crystal; system; functional; result
gas-phase insertion Pt(MeCp)(CH3)3 + SiHCl → Pt(SiHClCH3)(MeCp)(CH3)2; -; ωB97X-D3(BJ); "R_Pt–C (reacting bond in reactant 1) 2.05 Å; MBO of the reacting Pt–C bond in reactant 1 0.95; first reactant's Hirshfeld charge on platinum 0.49 e"
an intermediate of the gas-phase ligand exchange Pt(CH3)3Cp + AlCl3 → Pt(CH3)3Cl + AlCpCl2; singlet, with both the old and the new bonds; ωB97X-D3(BJ); "scissile Pt–C bond distance 2.60 Å; Mayer bond order of the Pt–C bond broken in the reaction 0.42; scissile Al–Cl bond distance 2.19 Å; Mayer bond order of the Al–Cl bond broken in the reaction 0.92; separation of the platinum and chlorine atoms between which the reaction forms a bond 2.53 Å; Mayer bond index of the Pt-Cl bond that the reaction creates 0.28"
the product complex of the gas-phase ligand exchange Pt(CH2CHCH2)2 + Si2H6 → PtH(CH2CHCH2) + CH2CHCH2SiH2SiH3; singlet; ωB97X-D3(BJ); "scissile Pt–C bond distance 3.48 Å; Mayer bond order of the Pt–C bond broken in the reaction 0.00; scissile Si–H bond distance 1.97 Å; Mayer bond order of the Si–H bond broken in the reaction 0.27; separation of the platinum and hydrogen atoms between which the reaction forms a bond 1.61 Å; Mayer bond index of the Pt-H bond that the reaction creates 0.63"
reactant complex of the gas-phase protolysis Pt(CH3)CpCl2 + HCl → PtCpCl3 + CH4; multiplicity = 1; ωB97X-D3(BJ); "scissile Pt–C bond distance 2.06 Å; Mayer bond order of the Pt–C bond broken in the reaction 0.91; scissile H–Cl bond distance 1.31 Å; Mayer bond order of the H–Cl bond broken in the reaction 0.89; separation of the platinum and chlorine atoms between which the reaction forms a bond 4.08 Å; Mayer bond index of the Pt-Cl bond that the reaction creates 0.04"